We ran GGA-PBEsol on Mg2SiO4 (Fd-3m) and found that its calculated band gap is 4.92 eV. Measurements on Mg2SiO4 (forsterite, Pnma) find an optical gap of 7.5 eV (single crystal, onset of absorption, possibly excitonic, band gap may be higher, optical transmission).
When Ga$_2$STe$_2$ (I4$_1$md, no. 109) is calculated with SCAN, the calculated band gap is 1.15 eV.
When BaSrTa$_2$O$_6$ (P4/mmm, no. 123) is calculated with HSE, the calculated band gap is 0.00 eV.
We ran GGA-PBEsol on Cs$_2$LiAuF$_6$ (I4/mmm, no. 139) (remark: doubtful: two programs disagree under PBEsol) and found that its calculated band gap is 1.86 eV.
When Sc$_2$AlF$_9$ (P-3m1, no. 164) (-2.4% (0001) biaxial strain) is calculated with r²SCAN, the calculated band gap is 7.20 eV.
When ZnMoN$_2$ (P6$_3$/mmc, no. 194) (+1.5% (10-10) biaxial strain, out-of-plane dimension fixed) is calculated with HSE12s, the calculated band gap is 0.78 eV.
When B$_4$N$_3$P (Cm, no. 8) (-1% (001) biaxial strain) is calculated with evGW0@r2SCAN, the calculated band gap is 1.85 eV.
When AlP (P4$_2$/mnm, no. 136) (+1.5% (100) biaxial strain) is calculated with RS-DDH, the calculated band gap is 2.35 eV. In the lab, unstrained AlP (F-43m) shows a band gap of 2.5 eV (300 K).
We ran GGA-PBEsol on NbRuAl (Cmcm, no. 63) and found that its calculated band gap is 0.00 eV.
When Li$_3$Nb$_2$BiO$_9$ (P-3m1, no. 164) is calculated with WC, the calculated band gap is 1.74 eV.
When Ti$_3$BC$_3$ (P4/mmm, no. 123) (keeping the Sc$_3$BC$_3$ lattice) is calculated with HISS, the calculated band gap is 0.00 eV.
When Pb$_4$PBiO (I4mm, no. 107) (keeping the Ba$_4$PBiO lattice) is calculated with HLE17, the calculated band gap is 0.44 eV.
We ran HSE on BaBi$_2$O$_6$ (P-31m, no. 162) and found that its calculated band gap is 2.91 eV. Measurements on it find an optical gap of 2.6 eV (diffuse reflectance).
When α-NaFeO2-type SrHfN$_2$ is calculated with evGW0@r2SCAN, the calculated band gap is 0.91 eV.
We ran HSE on Ta$_2$RuNiSn$_2$ (I-42d, no. 122) and found that its calculated band gap is 0.65 eV.
We ran WC on LiScAlBiO6 (R3) and found that its calculated band gap is 0.79 eV.